Simulation summary

r2SCAN meta-GGA run on Ba3Sr5Ge16 (Pm) (remark: doubtful: the cells may differ in a second way, such as a distortion that only some of them made, so their differences needn't come from the stated change) finished: calculated bandgap energy = 0.53 eV
DFT-LDA run on Sr2ZnTe2F2 (P-4m2), +1.2% biaxial strain in the (100) plane finished: average volume per atom = 23.0 Å3/atom
WC run on Mo2Si (I4/mmm) finished: electronic density of states near the Fermi level (within about 0.2 eV) = 0.628 states/eV per atom, mean magnitude of the group velocity on the Fermi surface = 4.247 10⁵ m/s
DFT (PBEsol) run on Ca4CdTe5 (I4/mmm) (remark: doubtful) finished: average ε∞ = 8.865, mean long-wavelength refractive index = 2.977